compound & case & functional & remark & harmonic wavenumber [cm⁻¹] \\
\hline
hydroxylated α-cristobalite SiO₂(101) (single silanols, 4.9 OH/nm²) & band of the O-H stretch of weakly hydrogen-bonded OH bonded to Ga and Si (one mode per cell) at the reacting site before the step Ga-O-H* + HfCl4 → Ga-O-HfCl3* + HCl (earlier: GaMe3 binds at O-H and loses Me as CH4, then H2O replaces the grafted group's Me with OH, releasing CH4 (twice)), 1.6 nm² cell & rev-vdW-DF2 & such values missed their lab check in r2SCAN+rVV10 & 3397 \\